Q: What does DFT (r2SCAN) give for Mn diffusion along the Σ13 (510)[001] symmetric tilt grain boundary in fcc Cu (remark: this method missed its lab check)?
A: The migration barrier of the Mn_Cu–V_Cu complex in the [001] direction is 1.22 eV, the migration barrier of the Mn_Cu–V_Cu complex in the [1-50] direction is 1.76 eV, the Em(Mn_i) along [001], interstitial or interstitialcy is 0.90 eV and the Em(Mn_i) along [1-50], interstitial or interstitialcy is 2.02 eV.

Q: What does RPBE give for Mn interface diffusion at the Cu(111) ∥ α-Al2O3(0001) CSL interface (O-terminated) (surface cell ratio 13:4, misorientation 13.9°, ε1 = -4.2% and ε2 = -4.2% in Al2O3) (remark: the same calculation in r2SCAN missed its lab check; an idealized interface; metastable, as the host can rebuild around the defect)?
A: The migration barrier of the Mn_Cu–V_Cu complex in the [-101] direction is 1.27 eV and the migration barrier of the Mn_Cu–V_Cu complex in the [1-21] direction is 1.27 eV.